La₂PtCuGe₄ [C2] was studied in r2SCAN+SOC, where its average DOS within approximately ±0.4 eV of the Fermi level equals 0.329 states/eV per atom.